Crystal & System & Method & Remark & Result \\
\hline
pristine TiN(100) & bis(ethylcyclopentadienyl)ruthenium adsorbed on a full inhibitor layer of 2,2,6,6-tetramethyl-3,5-heptanedione (enol) (bound by Hthd → C11H19O2* + ½ H2; 1.7 per nm²), less one molecule per cell,, in-plane cell area 1.78 nm², pressure of the gas 10 Pa & transition-state theory on rev-vdW-DF2//r2SCAN+rVV10 & not checked against measurements; with estimated vibrations & common logarithm of the fraction of sites occupied by the intact molecule at equilibrium at 250 °C, disregarding reactions -3.9 \\
amorphous HfO$_2$ with 6.7 OH/nm² & reaction [C6H6N]* + HfCp(OMe)3 → OMe* + [C6H6N]Hf(C5H5)(OMe)2 (HfCp(OMe)3 = (cyclopentadienyl)trimethoxohafnium) at a full inhibitor layer of aniline (bound by aniline + OH* → C6H6N* + H2O; 4.2 per nm²), less one molecule per cell,, slab cell with a surface area of 1.19 nm² & optB88-vdW//r2SCAN+rVV10 & not checked against measurements; in the adsorbed product the ligand only bridges to the surface; one patch of a glass that a learned potential made & reaction energy from the separated reactants to the adsorbed products -0.79 eV \\
bare (111) face of copper & reaction Ru(C6H6)(chd) → C12H13Ru* + H* (by C-H scission; Ru(C6H6)(chd) = (benzene)(1,3-cyclohexadiene)ruthenium) at a full inhibitor layer of aniline (bound by aniline → C6H6N* + ½ H2; 5.4 per nm²), less one molecule per cell,, slab cell with a surface area of 1.48 nm² & r2SCAN+rVV10 & an unconfirmed saddle & reacting C–H bond distance at the saddle point 1.94 Å; reacting H–Cu bond distance at the saddle point 1.54 Å; reacting C–Cu bond distance at the saddle point 1.89 Å \\
bare (110) face of tungsten & reaction [C7H5O2]* + HfCl4 → Cl* + [C7H5O2]HfCl3* at a full inhibitor layer of benzoic acid (bound by PhCOOH → C7H5O2* + ½ H2; 2.0 per nm²), in-plane cell area 1.48 nm², pressure of the gas 10 Pa & transition-state theory on rev-vdW-DF2//r2SCAN+rVV10 & not checked against measurements; a higher saddle may lie on the way; from a constrained structure, not a true saddle; the constraint may raise the top; with estimated vibrations & log10 of the surface reaction rate constant relative to the adsorbed state, k in s⁻¹, T = 250 °C 7.7 \\
SiO$_2$ (amorphous, dried, strained exposed Si, 1.4 free OH/nm²) & reaction O-H* + HfCl4 → O-HfCl3* + HCl at a full inhibitor layer of (dimethylamino)trimethylsilane (bound by SiMe3(NMe2) → SiC3H9* + C2H6N*; 0.7 per nm²), slab cell with a surface area of 1.45 nm² & ωB97M-V//r2SCAN+rVV10 & not checked against measurements; one patch of a glass that a learned potential made; the slab has a lower form & transition-state energy relative to the separated reactants -0.29 eV; transition-state energy relative to the adsorbed state 0.77 eV; transition-state energy difference between the inhibited and uninhibited surfaces (inhibited − uninhibited, each at its best site) -0.02 eV; reaction energy from the separated reactants to the adsorbed products -0.74 eV; ΔE$_r$ for non-interacting reactants going to non-interacting products -0.50 eV \\
amorphous Al2O3 with 7.2 F per nm² & MoCl5 adsorbed on a full inhibitor layer of aniline (bound by aniline → aniline*; 0.9 per nm²), 1.11 nm² cell, gas at 10 Pa & transition-state theory on rev-vdW-DF2//r2SCAN+rVV10 & not checked against measurements; one patch of a glass that a learned potential made; the slab has a lower form; with estimated vibrations & common logarithm of the fraction of sites occupied by the intact molecule at equilibrium at 400 °C, disregarding reactions -9.2 \\
bare Pt(111) & reaction Ru(EtCp)(dmpd) → Ru(EtCp)* + dmpd* (Ru(EtCp)(dmpd) = (2,4-dimethylpentadienyl)(ethylcyclopentadienyl)ruthenium), 1.07 nm² cell & rev-vdW-DF2//r2SCAN+rVV10 & r2SCAN+rVV10 missed its lab check on barriers; a higher saddle may lie on the way; crowded by its periodic images; its electronic state is in doubt; the saddle may be that of another motion & transition-state energy relative to the separated reactants -1.22 eV \\
bare Ru(0001) & reaction Hf(NEtMe)4 → C12H31HfN4* + H* (by C-H scission; Hf(NEtMe)4 = tetrakis(ethylmethylamido)hafnium) at a full inhibitor layer of pyridine (bound by pyridine → pyridine*; 2.5 per nm²), 1.57 nm² cell & rev-vdW-DF2//r2SCAN+rVV10 & not checked against measurements; the inhibitors move aside, over an unknown barrier & transition-state energy relative to the adsorbed state 1.16 eV \\